Computed values

clean Si(001)-(2×1) with a top layer of Sb, neutral Te atom on Si's site, 2.36 nm² surface cell
functional: rev-vdW-DF2//r²SCAN+rVV10
remark: r2SCAN+rVV10 missed its lab check
ΔE<sub>seg</sub> (L9 → L2), <0 favourable: -0.79 eV
third-layer segregation energy between the dimer rows, referenced to the ninth layer, negative if favourable: -0.08 eV
E(layer 4, under a dimer row) − E(layer 9): 0.23 eV
energy change on moving the atom from the ninth to the sixth layer: -0.05 eV

clean Si(001)-(2×1) with a top layer of Sb, neutral N atom on Si's site, 2.36 nm² surface cell
functional: RPBE//r²SCAN+rVV10
remark: r2SCAN+rVV10 missed its lab check; includes a rearrangement of the surface
ΔE<sub>seg</sub> (L9 → L2), <0 favourable: -0.60 eV
third-layer segregation energy between the dimer rows, referenced to the ninth layer, negative if favourable: 0.07 eV
E(layer 3, under a dimer row) − E(layer 9): -0.43 eV
energy change on moving the atom from the ninth to the fourth layer, between dimer rows: 0.01 eV
E(layer 4, under a dimer row) − E(layer 9): -0.26 eV
energy change on moving the atom from the ninth to the sixth layer: -0.01 eV